DFT-HSE06 gives an Al monovacancy in α-aluminum oxide (space group R-3c) (charge -1, spin 1, about C1 symmetry, nucleus: Al with 6 O at 1.83 to 1.99 Å, 1.93 Å from the atom with the most spin) (remark: the isotropic part lacks core polarization) an isotropic ²⁷Al hyperfine coupling a of -12.0 MHz and an axial ²⁷Al hyperfine coupling b (A∥ = a + 2b) of 0.66 MHz.
r2SCAN on HSE06 geometries predicts that an Al monovacancy in wurtzite aluminum nitride (charge -1, spin 1, about Cs symmetry, nucleus: Al with 4 N at 1.86 to 1.90 Å, 1.89 Å from the atom with the most spin) (remark: the isotropic part lacks core polarization) has an isotropic ²⁷Al hyperfine coupling a of -12.3 MHz and an axial ²⁷Al hyperfine coupling b (A∥ = a + 2b) of 0.50 MHz.